How well do first-principles methods describe Gd3Au3Sb4 (I-43d)?

Lattice constant a
- calculated, PBE+U: 10.01 Å
- experiment: 9.864 Å (Au3Y3Sb4 type)